First-principles data

r²SCAN predicts that the (001) bismuth oxyselenide surface [I4/mmm, #139] (anti-ThCr2Si2-type structure, 18.4 Å slab, relaxed in the 1×1 cell, a cut that shares one atomic plane's atoms between the two sides, with O outermost on both sides, for the outermost O atom) (remark: the clean faces are a reconstruction, which may need heat to form; may depend on the slab's thickness) has an atomic displacement along the outward surface normal from the bulk-truncated position of -0.47 Å, a lateral atomic relaxation from the bulk-truncated position of 0.83 Å, a q$_{Bader}$ of -1.18 e and a closest O-Bi contact of 2.191 Å.
HISS predicts that N on O's site next to interstitial H in beta-Ga2O3 [C2/m] (on the O site with 3 Ga neighbours at a mean 1.87 Å, net spin 0 μB at charge +2 and 1 μB at charge +1, in a metastable form at charge +1) (remark: one charge is never the lowest (negative U); the pair isn't bound at some charges) has a mass-weighted lattice relaxation ΔQ between the +2 and +1 charge states of 4.31 amu^½ Å and a largest atomic displacement between the +2 and +1 charge states of 0.59 Å.
r²SCAN predicts that a near-interface V_O–H defect in the m-HfO$_2$(001)/a-SiO$_2$ stack (2.5 Å into the monoclinic HfO2 from interface 1) (remark: one site in one model; a metastable level in HSE06; includes a wider rearrangement of the stack; the same calculation in HSE06 missed its lab check) has an ε(0/-1) − E$_{VBM}$ (monoclinic HfO$_2$) of 3.71 eV.
rev-vdW-DF2//r²SCAN+rVV10 gives the etch step *RuF3 + *F → RuF4(g) (the Ru is an adatom, and takes F from the terrace) on RuAl(110) with 4.0 F per nm² on its terrace (1.00 nm² cell) (remark: not checked against measurements; its electronic state is in doubt; r2SCAN+rVV10's magnetism here may be an artefact; the open-shell product is less sure) an overall activation barrier including product desorption (maximum energy increase from any state to a subsequent one) of 5.66 eV.
HSE gives Ca on Hf's site next to Ta on Hf's site in monoclinic HfO2 [P21/c] (charge -2, spin 1/2, about C1 symmetry, nucleus: Hf with 7 O at 2.05 to 2.24 Å, 3.41 Å from the atom with the most spin) an atomic spin population (Voronoi partitioning) of 0.008 electrons, a net s-electron spin within the atom's projector augmented-wave sphere of 0.001 electrons and a d-orbital spin population in the atom's PAW sphere of 0.007 electrons.
rev-vdW-DF2 predicts that an ordered monolayer of the carboxylic acid C12H24O2 (R-COOH → RCOO* + ½ H2, R = undecyl) on bare (110)-oriented NiAl surface (4.33 molecules per nm², 1 per cell) (remark: this kind of calculation missed its lab check; such tilts were far too large) has a tilt angle of the tails relative to the surface normal of 40 degrees.
DD-RSH-CAM predicts that interstitial Mo (Mo$_{i}$) in rutile germania (remark: a lower state may be missing; less sure for a partly filled d or f shell; an unsure finite-size correction; the host's gap may be too wide; this method missed its lab check) has a (+5/+6) thermodynamic transition level above the valence band edge of 1.02 eV and a (+5/+6) thermodynamic transition level below the conduction band edge of 4.17 eV.
TASK gives Ge substituting for Si near the interface of SiO$_2$ on Si$_3$N$_4$ (0.9 Å into the amorphous SiO2 from interface 2, at a site bonded to 1 N + 3 O) (remark: one site in one model; the same calculation in HSE06 missed its lab check) a Fermi level above the amorphous Si$_3$N$_4$ VBM at which charge states 0 and -2 have equal formation energy of 2.78 eV.
ωB97M-V/SMD//B3LYP-D4 gives the intermediate in the aqueous oxidation of the Ge-Ge bond of Ge(OGeH3)3-GeH3 (a cluster model of germanium under its native oxide) by HO2⁻ (3 further explicit waters, etchant at 1 mol/L, multistep oxidation; at this point: adduct) a Ge-Ge Wiberg bond order (bond to the leaving group) of 0.87, an IAO charge on the central Ge atom of 1.29 e and a partial charge on the leaving germanium from intrinsic atomic orbital analysis of 0.22 e.
r²SCAN+rVV10 gives the band of the O-H stretch of weakly hydrogen-bonded OH bonded to Si (the lower in wavenumber of 2 such; 2 modes per cell) at the reacting site before the step O-HfCl3* + Me2NNH2 → O-HfCl2(NHNMe2)* + HCl (earlier: HfCl4 binds at O-H and loses Cl as HCl) on SiO$_2$(101) (α-cristobalite, 4.9 single silanols/nm²) (1.6 nm² cell) a mean internuclear distance r of the bonds taking part in the stretch of 0.968 Å, a Cartesian interatomic force constant along the bond of 47.5 eV/Å² and a H···O H-bond distance of 2.36 Å.
optB86b-vdW gives monolayer H-WTe2 on a polar monolayer of α-In2Se3-type Ga2S3 (1×1 on 1×1 cells, the polar layer strained to fit, as the polar layer's dipole switches from away from H-WTe2 to toward it) (remark: not checked against measurements; rough, as the gap is nearly or fully closed; sensitive to the choice of valence shells) an area-normalised change in total energy of 1.80 meV/Å^2.
LAK on r²SCAN geometries predicts that GaN:Bi (P6₃mc) with [Bi] = 6.1×10²⁰ cm⁻³ (1.39% of N sites) (periodic array of neutral dopants, at the undoped r2SCAN lattice, no spin-orbit coupling) (remark: not checked against measurements) has a conduction electron group velocity as a fraction of the undoped band's at the filling level for one electron per dopant atom, corrected for folding by the dopant superlattice of 1, a fraction of spectral weight remaining in the unfolded conduction band at the one-electron-per-dopant filling level of 94 %, a site-projected CB weight on Bi (at the filling level for 1 electron/dopant) of 0.7 % and a pre-doping CB weight on the replaced atom at E$_F$ for 1 e⁻ per dopant of 0.9 %.
LAK ΔSCF on r²SCAN geometries gives an O atom (neighbours In at 2.18 Å (which has 6 O), In at 2.19 Å (5 O), In at 2.21 Å (5 O), In at 2.36 Å (5 O); 3.35 Å from the defect) at an O vacancy holding one H (charge +1; as H on metal; the missing O was bonded to 1 In and 2 Zn; nearest metals Zn at 1.8 Å, Zn at 1.9 Å, In at 2.0 Å, In at 3.2 Å and In at 3.7 Å) in indium zinc oxide (amorphous, 5 In per 1 Zn) (remark: not checked against measurements; a learned potential made the glass; without the cell's charged background, about 0.2 eV higher per unit of positive charge) an O 1s BE shift vs. mean O BE of the defect-free film of 0.33 eV.
PBEsol on r²SCAN geometries predicts that Ga on N's site in TaN [P-62m] (remark: not checked against measurements; may not be converged with the cell's size) has a Ga impurity formation energy, referenced to bulk Ga and N$_2$ of 7.82 eV.
RPBE//rev-vdW-DF2 predicts that the reaction TiCpCl3* → Ti(cyclo[CCHCHCHCH])Cl3* + H* on Al-terminated γ-TiAl(110) precovered with 17.5 Al per nm² (1.37 nm² cell) (remark: the barrier may be too low, as DFT didn't follow the whole path; the saddle is mainly another motion than the bond's breaking) has a transition-state energy relative to the gas-phase reactant of 1.29 eV.
PBEsol on HSE06 geometries gives Cl on C's site next to P on Si's site in 4H-SiC [P63mc] (4H polytype, charge +1, spin 1/2, on the hexagonal site of C and the hexagonal site of Si, about Cs symmetry) a summed spin population Σρ(C) of 0.28 electrons, a summed spin population Σρ(Cl) of 0.02 electrons, a summed spin population Σρ(P) of 0.00 electrons and a summed spin population Σρ(Si) of 0.69 electrons.
RPBE ΔSCF on r²SCAN+rVV10 geometries gives a surface Si atom (bonded to 3 Ni, and to N of the adsorbate; 0.3 Å above the adsorbate-free surface's top heavy atom) beside intact adsorbed Ta(NtBu)(NEt2)3 on clean (010) face of orthorhombic NiSi (Pnma, shortest axis b) (coverage 0.44 per nm²) (remark: its lab check passed, but had no case like this; the thin slab distorts; the surface is metastable, as it has a lower form) a Si 2p3/2 core-level binding energy relative to E$_F$ (calibrated against one experimental peak) of 100.06 eV and a ΔBE(Si 2p3/2) vs. the substrate peak of 0.39 eV.
r²SCAN+rVV10 gives a gain peak (mostly the umbrella of CH3 bonded to three Ru) in the infrared difference spectrum (after less before, reacting groups only, field normal to the surface, 20 cm-1 line width) of the step AlMe3 → AlMe2* + Me* on (2×2)-O/Ru(0001), 0.25 ML in hcp hollow sites (1.0 nm² cell) (remark: such values missed their lab check in r2SCAN+rVV10; the product may have lower forms) a vibrational frequency in the harmonic approximation of 1263 cm-1.
RPBE on r²SCAN geometries predicts that vacancy-mediated migration of Ir in titanium disilicide [Cmcm, #63] (on Ti's site, paired with a vacancy of Ti, axes a < c < b) (remark: the same calculation in r2SCAN missed its lab check) has an E$_a$ for diffusion at constant c$_v$ of 3.61 eV.
CCSD(T)//ωB97X-D3(BJ) predicts that the gas-phase dissociation MnCp(OH) → Mn(OH) + Cp (remark: not checked against measurements) has a ΔE$_{diss}$(0 K) of 3.39 eV.
r²SCAN gives an O atom (bonded to 4 In; 3.97 Å from the defect) at interstitial H (charge +1; as a hydroxyl; nearest metals In at 2.6 Å, In at 2.7 Å, In at 2.7 Å, In at 2.9 Å and In at 2.9 Å) in amorphous In$_2$O$_3$ (a-In$_2$O$_3$) (remark: such values missed their lab check; a learned potential made the glass) a ¹⁷O NMR quadrupolar coupling parameter C_Q of -1.17 MHz and a quadrupolar asymmetry of 0.85.
r²SCAN predicts that an O atom (bonded to 4 Zn; 3.12 Å from the defect) at an O vacancy (charge 0; the missing O was bonded to 3 In and 1 Zn; nearest metals In at 1.7 Å, In at 2.2 Å, Zn at 2.3 Å, In at 2.7 Å and Zn at 3.4 Å) in indium zinc oxide (amorphous, 2 In per 1 Zn) (remark: not checked against measurements; a learned potential made the glass; it may ionize in a larger cell; with the core hole its sign may differ) has an initial-state contribution to the O 1s binding energy shift from the average over O atoms in the defect-free film of -0.14 eV and a change in the atom's initial-state O 1s binding energy on introducing the defect of 0.17 eV.
r²SCAN+rVV10 gives the reaction Zn(C2H5)2(g) + H* → ZnC2H5* + C2H6(g) (exchange with a surface group; the molecule's C atom bonds to the surface group's H atom, and the rest of the molecule stays on the surface) at a surface P atom on (2 × 2) reconstruction of H-covered GaP(001) (one H on each dimer, 1.18 nm² cell) an outward dipole moment of the cell at the transition state relative to the unreacted surface of 0.02 e Å, a q$_{Hirshfeld}$(reacting P) at the TS of -0.06 e, a q$_{Hirshfeld}$(reacting H) at the TS of 0.00 e, a q$_{Hirshfeld}$(reacting Zn) at the TS of 0.34 e, a q$_{Hirshfeld}$(reacting C) at the TS of -0.15 e and an outward dipole moment change Δμ per cell after the reaction step, relative to the surface before it, excluding any gas-phase product of 0.14 e Å.
r²SCAN gives interstitial H near Si$_3$N$_4$ on polar GaN faces (2.5 Å into the GaN from interface 2, the N face, (000-1), of GaN against Si3N4, bonded to 1 N at charge +1, bonded to 2 Ga at charge -1) (remark: one site in one model; one charge is only metastable; the same calculation in HSE06 missed its lab check) an energy of the +1/-1 transition level relative to the valence-band edge of GaN of 2.45 eV.
rev-vdW-DF2//r²SCAN+rVV10 predicts that the etch step (*Ge)GeCl3 → *GeCl + GeCl2(g) (GeCl2 leaving) on slab of Ge(111) whose top-layer atoms are each capped with one H (1.25 nm² cell) (remark: not checked against measurements) has a reaction energy to the pre-desorption adsorbed state of 0.33 eV.
DD-RSH-CAM predicts that Gd on C's site in Si2CN4 [Aea2] (remark: this method missed its lab check on levels) has a ZPL (e⁻ capture at q = 0) of 3.75 eV, a reorganisation energy λ for electron capture by a centre of charge 0 of 1.65 eV, an emission peak energy for radiative electron capture in charge state 0 of 2.10 eV and a full width at half maximum of the emission band at 300 K for electron capture at charge 0 of 0.84 eV.
HSE06 on r²SCAN geometries gives an O atom (bonded to 1 Ga and 2 Zn; 3.29 Å from the defect) at an O vacancy holding one H (charge +1; as H on metal; the missing O was bonded to 4 Zn; nearest metals Zn at 2.0 Å, Zn at 2.0 Å, Zn at 2.9 Å, Zn at 2.9 Å and Zn at 3.3 Å) in amorphous oxide with a metal composition of In:Ga:Zn = 1:3:6 (remark: such values missed their lab check; a learned potential made the glass) a ¹⁷O NMR quadrupolar coupling parameter C_Q of 3.39 MHz.
HSE gives oxygen vacancy near the interface of (0001)-oriented GaN with Al$_2$SiO$_5$ (4.8 Å into the amorphous Al2SiO5 from interface 2, the N face, (000-1), of GaN against Al2SiO5, at a site bonded to 3 Al) (remark: one site in one model; one charge is only metastable; the glass itself may hold the carrier; includes a wider rearrangement of the stack; not converged with the cell's size; a lower structure may be missing; this method missed its lab check; includes rebonding) a 1D configuration coordinate offset ΔQ, charge states +2/0 of 19.2 amu^½ Å.
HSE06 on r²SCAN geometries gives an O atom (bonded to 3 In and 1 Zn; 2.97 Å from the defect) at interstitial H (charge -1; as a hydroxyl; nearest metals Zn at 2.2 Å, Zn at 2.4 Å, Zn at 2.5 Å, In at 2.7 Å and In at 2.7 Å) in amorphous In-Zn oxide (In:Zn = 1:2) (remark: such values missed their lab check; a learned potential made the glass; metals trap two of the electrons, and in HSE06 such forms are almost never as stable as charge +1; includes a lasting rearrangement of the glass) a ¹⁷O NMR quadrupolar coupling parameter C_Q of -1.66 MHz.
rev-vdW-DF2 predicts that CCHCHC(C)C* → CCHCHCC* + C* on O-precovered Ir(211) (3.7 O/nm²) (1.09 nm² cell) (remark: not checked against measurements) has an energy change of the surface reaction, each species adsorbed on its own of -0.14 eV.
r²SCAN+rVV10 predicts that the reaction Co(CO)3(NO) → Co(CO)2(NO)* + CO (neutral ligand's displacement) on α-Al$_2$O$_3$(0001), hydroxylated, 15.3 bridging OH groups/nm² (1.37 nm² cell) has a bond distance of the new Co-O bond in the product state of 2.09 Å.
B3LYP-D4/C-PCM predicts that the third transition state in the aqueous cleavage of the Si-O bond of Si(OSiH3)(OH)2-OSiH3 (a cluster model of SiO2) by acid hydrolysis with H3O⁺ (6 further explicit waters, etchant at 1 mol/L, associative path; at this point: Si-O breaks and H transfer) has a r(Si–O_leaving) of 1.992 Å and an absolute value of the imaginary frequency of 523 cm-1.